DFT results

Q: What does DFT (r2SCAN) give for Cd<sub>3</sub>ZnS<sub>4</sub> in P-43m?
A: The V<sub>zz</sub> at the Cd nucleus is 3.61 ×10²¹ V/m², the (V<sub>xx</sub> − V<sub>yy</sub>)/V<sub>zz</sub> at the Cd site is 0.00, the V<sub>zz</sub> at the Zn nucleus is 0.00 ×10²¹ V/m², the V<sub>zz</sub> at the S nucleus is 1.56 ×10²¹ V/m², the (V<sub>xx</sub> − V<sub>yy</sub>)/V<sub>zz</sub> at the S site is 0.00 and the absolute value of eQV_zz/h at the sulfur nucleus is 2.62 MHz.

Q: What does DFT (r2SCAN) give for Y3Co7Zn2 in R-3m?
A: The Fermi-level DOS projected onto Y 4d orbitals (per eV per Y atom) is 0.31, the Fermi-level DOS projected onto Co 3d orbitals (per eV per Co atom) is 0.55 and the Fermi-level DOS projected onto Zn 3d orbitals (per eV per Zn atom) is 0.009.

Q: What does DFT (r2SCAN) give for Nb2W3Mo in Cmmm?
A: The mean net atomic charge of Nb from Bader analysis is 0.71 e, the mean net atomic charge of W from Bader analysis is -0.48 e and the mean net atomic charge of Mo from Bader analysis is 0.03 e.

Q: What does r2SCAN+rVV10 give for Sr<sub>2</sub>Sb<sub>2</sub>Se<sub>5</sub> in Ima2?
A: The E<sub>f</sub> is -1.1 eV atom⁻¹.

Task: estimate the DFT (r2SCAN) result for Y2Pd2Pt4Si in I4/mmm.
Answer: V<sub>zz</sub> at the Y nucleus -2.57 ×10²¹ V/m², (V<sub>xx</sub> − V<sub>yy</sub>)/V<sub>zz</sub> at the Y site 0.00, V<sub>zz</sub> at the Pd nucleus -2.97 ×10²¹ V/m², (V<sub>xx</sub> − V<sub>yy</sub>)/V<sub>zz</sub> at the Pd site 0.00, absolute value of eQV_zz/h at the palladium nucleus 47.4 MHz and highest pure quadrupole resonance frequency of palladium 14.2 MHz

Q: What does r2SCAN+rVV10 give for Cs<sub>2</sub>LiCuCl<sub>4</sub> in Fddd?
A: The m<sub>h</sub>* (∥ c) is 5.6 m₀, the hole effective mass along the a axis is 11 m₀ and the b-axis hole effective mass is 18 m₀.

Q: What does r2SCAN+rVV10 give for K2Cu2PdCl6 in C2/m?
A: The E<sub>f</sub> is -1.3 eV atom⁻¹.

Task: estimate the DFT (r2SCAN) result for MgSn in R-3m.
Answer: 5s orbital population per Sn atom (occupied states) 1.8, centroid of the occupied Sn 5s PDOS (E<sub>F</sub> = 0) -7.23 eV, 5p orbital population per Sn atom (occupied states) 3.4 and centroid of the occupied Sn 5p PDOS (E<sub>F</sub> = 0) -2.72 eV

Q: What does DFT (r2SCAN) give for Y3Rh2B2N3 in I4/mmm?
A: The Fermi-level DOS projected onto Y 4d orbitals (per eV per Y atom) is 0.20, the Fermi-level DOS projected onto Rh 4d orbitals (per eV per Rh atom) is 0.45, the Fermi-level DOS projected onto B 2p orbitals (per eV per B atom) is 0.31 and the Fermi-level DOS projected onto N 2p orbitals (per eV per N atom) is 0.077.

Q: What does r2SCAN+rVV10 give for Sr<sub>4</sub>N<sub>2</sub>AtBr in R-3m?
A: The volume is 26 Å3/atom.

Q: What does DFT (r2SCAN) give for Ca<sub>2</sub>MgAu<sub>3</sub>Ga<sub>4</sub> in P-4m2?
A: The Fermi-level density of states g(E<sub>F</sub>) in the presence of SOC is 0.45 per eV per atom.

Q: What does DFT (r2SCAN) give for Ti2NiAs in P21/m?
A: The E<sub>f</sub> is -0.8 eV atom⁻¹.

Task: estimate the DFT (r2SCAN) result for recoil-free γ-ray resonance absorption by tin-119 in Mg<sub>4</sub>IrSn in P-1.
Answer: isomer shift (IS) at the Sn site relative to CaSnO<sub>3</sub> or SnO<sub>2</sub> 2.07 mm/s, tin quadrupole splitting Δ -0.80 mm/s, V<sub>zz</sub> at the Sn nucleus 9.18 ×10²¹ V/m² and (V<sub>xx</sub> − V<sub>yy</sub>)/V<sub>zz</sub> at the Sn site 0.54

Task: estimate the r2SCAN+rVV10 result for Ca<sub>4</sub>SnBiH in Cmcm.
Answer: 6p orbital population per Bi atom (occupied states) 4.9, occupied Bi 6p band centre relative to the VBM -1.96 eV, 1s orbital population per H atom (occupied states) 1.6 and occupied H 1s band centre relative to the VBM -4.99 eV

Q: What does DFT (r2SCAN) give for BaPdAuIn<sub>2</sub> in P4/nmm?
A: The real part ε<sub>1</sub> of the complex permittivity for 633 nm light is -13 and the ε″(633 nm) is 14.

Task: estimate the r2SCAN+rVV10 result for CsRbMgBr<sub>4</sub> in P2<sub>1</sub>/m.
Answer: electron effective mass along a direction 12° from [101] 0.37 m₀ and m<sub>e</sub>* perpendicular to that axis 0.36 m₀